Calculations on manganese sulfate (C2/c) with r²SCAN+U yield a magnetic moment per atom of 0.00 μB per atom.
Calculations on YBiCr2O6 (R3) with r²SCAN+U yield a magnetic moment per atom of 0.00 μB per atom.
With r²SCAN+rVV10, we obtain for CoCrSe4 (C2/m) a magnetic moment per atom of 0.41 μB per atom.
With DFT (r2SCAN), we obtain for CaScOsO6 (P-31c) a magnetic moment per atom of 0.11 μB per atom.
Calculations on Fe(BF4)F (C2/c) with r²SCAN+U yield a magnetic moment per atom of 0.00 μB per atom.
Calculations on Hf2Co3Ni (R-3m) with DFT (r2SCAN) yield a magnetic moment per atom of 0.54 μB per atom.
With DFT (r2SCAN), we obtain for CaSbF6 (R-3) a magnetic moment per atom of 0.00 μB per atom.
With r²SCAN+U, we obtain for LiTl2CeBr6 (P2_1/c) a magnetic moment per atom of 0.10 μB per atom.
Calculations on Co3GaGe2 (P6/mmm) with DFT (r2SCAN) yield a magnetic moment per atom of 0.00 μB per atom.
With r²SCAN+rVV10, we obtain for C8H12CuN6O6 (P-1) a magnetic moment per atom of 0.03 μB per atom.
Calculations on AgMn2Br6 (P-31m) with r²SCAN+U+rVV10 yield a magnetic moment per atom of 1.00 μB per atom.
Calculations on Sr4MnN4 (P-1) with DFT (r2SCAN) yield a magnetic moment per atom of 0.00 μB per atom.
Calculations on Mn5SnO8 (C2) with r²SCAN+U yield a magnetic moment per atom of 0.00 μB per atom.
Calculations on Cs2Pa3PuO12 (R-3m) with DFT (r2SCAN) yield a magnetic moment per atom of 0.00 μB per atom.
Calculations on Cs3OsO5 (Cmcm) with DFT (r2SCAN) yield a magnetic moment per atom of 0.00 μB per atom.
With r²SCAN+rVV10, we obtain for Am(H2SO4)2(HSO4)2 (P-1) a magnetic moment per atom of 0.26 μB per atom.
With DFT (r2SCAN), we obtain for Na2AgPdF6 (P1) a magnetic moment per atom of 0.10 μB per atom.
Calculations on Ba8AgGe2 (C2/m) with DFT (r2SCAN) yield a magnetic moment per atom of 0.14 μB per atom.
With DFT (r2SCAN), we obtain for LaEuAl2O6 (Imm2) a magnetic moment per atom of 0.60 μB per atom.
With r²SCAN+U, we obtain for ScCrTaO6 (P4_2nm) a magnetic moment per atom of 0.22 μB per atom.
With r²SCAN+U, we obtain for Cu3Fe4(PO4)6 (P-1) a magnetic moment per atom of 0.00 μB per atom.
With DFT (r2SCAN), we obtain for FeAgZn4 (P4/mmm) a magnetic moment per atom of 0.46 μB per atom.
With r²SCAN+rVV10, we obtain for Na2UGeSe4 (P2/m) a magnetic moment per atom of 0.00 μB per atom.
Calculations on USbS4 (C2/m) with r²SCAN+rVV10 yield a magnetic moment per atom of 0.00 μB per atom.